Simulation summary

- a free-standing (001) film of 6 cation layers cut from non-polar orthorhombic (Pbcn) HfO2, indexed on a 4.9 × 5.7 × 5.2 Å cell, with 1 H2O taken up on each face per 28 Å² cell: r2SCAN+rVV10 (remark: not checked against measurements) effective coordination number (ECN) in cation layer 1 from the surface, top and bottom averaged 5.3, effective coordination number (ECN) in cation layer 2 from the surface, top and bottom averaged 5.9, effective coordination number (ECN) in cation layer 3 from the surface, top and bottom averaged 5.9
- a free-standing (111) film of 10 cation layers cut from monoclinic (P21/c) Hf0.5Zr0.5O2, Hf and Zr in alternate planes, bare: r2SCAN+rVV10 (remark: not checked against measurements) ECN of cation layer 1 from the higher-vacuum-level face 5.5, ECN of cation layer 2 from the higher-vacuum-level face 6.7, ECN of cation layer 3 from the higher-vacuum-level face 6.7, ECN of cation layer 4 from the higher-vacuum-level face 6.7, ECN of cation layer 5 from the higher-vacuum-level face 6.7, ECN of cation layer 6 from the higher-vacuum-level face 6.7
- freestanding GaN thin film with (110) surfaces and 10 cation layers derived from the Fm-3m rocksalt structure, adsorbate-free: r2SCAN+rVV10 (remark: not checked against measurements; it may have no barrier to the lower form; only metastable) effective coordination number (ECN) in cation layer 1 from the surface, top and bottom averaged 3.9, effective coordination number (ECN) in cation layer 2 from the surface, top and bottom averaged 5.6, effective coordination number (ECN) in cation layer 3 from the surface, top and bottom averaged 5.9, effective coordination number (ECN) in cation layer 4 from the surface, top and bottom averaged 6.0, effective coordination number (ECN) in cation layer 5 from the surface, top and bottom averaged 6.0
- vacuum-separated ZrO2 (001) slab containing 6 cation planes and constructed from the non-centrosymmetric orthorhombic structure (space group Pca2_1), polar axis [001], coverage of 3 H2O per 27 Å² on each face, with 1 H⁺ per 27 Å² shifted from the positive face to the negative face: r2SCAN+rVV10 (remark: not checked against measurements) CN_eff (cation layer 1 from the polarization's positive face) 6.7, CN_eff (cation layer 2 from the polarization's positive face) 6.7, CN_eff (cation layer 3 from the polarization's positive face) 6.8, CN_eff (cation layer 4 from the polarization's positive face) 6.8, CN_eff (cation layer 5 from the polarization's positive face) 6.7, CN_eff (cation layer 6 from the polarization's positive face) 6.8
- a free-standing (10-10) film of 12 cation layers cut from α (corundum, R-3c) Al2O3, indexed on a 4.8 × 4.8 × 13.0 Å cell, at +2% biaxial strain, bare: r2SCAN+rVV10 (remark: not checked against measurements) effective coordination number (ECN) in cation layer 1 from the surface, top and bottom averaged 3.8, effective coordination number (ECN) in cation layer 2 from the surface, top and bottom averaged 5.4, effective coordination number (ECN) in cation layer 3 from the surface, top and bottom averaged 5.7, effective coordination number (ECN) in cation layer 4 from the surface, top and bottom averaged 5.7, effective coordination number (ECN) in cation layer 5 from the surface, top and bottom averaged 5.8, effective coordination number (ECN) in cation layer 6 from the surface, top and bottom averaged 5.8
- a free-standing (10-10) film of 3 cation layers cut from wurtzite (P63mc) ZnO, bare: r2SCAN+rVV10 (remark: not checked against measurements) effective coordination number (ECN) in cation layer 1 from the surface, top and bottom averaged 3.4, effective coordination number (ECN) in cation layer 2 from the surface, top and bottom averaged 4.0
- a free-standing (100) film of 6 cation layers cut from α-PbO2-type (Pbcn) SnO2, indexed on a 4.7 × 5.7 × 5.2 Å cell, with 2 HF taken up on each face per 30 Å² cell: r2SCAN+rVV10 (remark: not checked against measurements) effective coordination number (ECN) in cation layer 1 from the surface, top and bottom averaged 5.8, effective coordination number (ECN) in cation layer 2 from the surface, top and bottom averaged 6.0, effective coordination number (ECN) in cation layer 3 from the surface, top and bottom averaged 6.0
- isolated AlN(11-20) slab of 10 cation planes built from the P6_3mc wurtzite phase, HF coverage of 3 per 27 Å² on each side: r2SCAN+rVV10 (remark: not checked against measurements) effective coordination number (ECN) in cation layer 1 from the surface, top and bottom averaged 3.8, effective coordination number (ECN) in cation layer 2 from the surface, top and bottom averaged 4.0, effective coordination number (ECN) in cation layer 3 from the surface, top and bottom averaged 4.0, effective coordination number (ECN) in cation layer 4 from the surface, top and bottom averaged 4.0, effective coordination number (ECN) in cation layer 5 from the surface, top and bottom averaged 4.0